DFT results

## Cu2HgSiS4 (Pmn21)
HSE06 with spin-orbit coupling where it matters, averaged at 300 K, over all directions results
average effective mass of holes with the HSE06 hybrid functional: 1.07 mₑ

## Cu2GaAlSe4 (No. 82)
HSE06 with spin-orbit coupling where it matters, averaged at 300 K, over all directions results
average effective mass of holes with the HSE06 hybrid functional: 0.72 mₑ

## Cu2HgSiSeS3 (No. 8)
HSE06 with spin-orbit coupling where it matters, averaged at 300 K, over all directions results
average effective mass of holes with the HSE06 hybrid functional: 0.65 mₑ

## OsSbSe (No. 14)
HSE06 with spin-orbit coupling where it matters, averaged at 300 K, over all directions results
average effective mass of holes with the HSE06 hybrid functional: 1.13 mₑ

## Ag2SnTeSe2 (No. 36)
HSE06 with spin-orbit coupling where it matters, averaged at 300 K, over all directions results
average effective mass of holes with the HSE06 hybrid functional: 0.67 mₑ

## InAl2P3 (No. 9)
HSE06 with spin-orbit coupling where it matters, averaged at 300 K, over all directions results
average effective mass of holes with the HSE06 hybrid functional: 0.66 mₑ

## HgInPSe (No. 160)
HSE06 with spin-orbit coupling where it matters, averaged at 300 K, over all directions results
average effective mass of holes with the HSE06 hybrid functional: 0.41 mₑ

## Zn2Sn2Sb3P (No. 5)
HSE06 with spin-orbit coupling where it matters, averaged at 300 K, over all directions results
average effective mass of holes with the HSE06 hybrid functional: 0.20 mₑ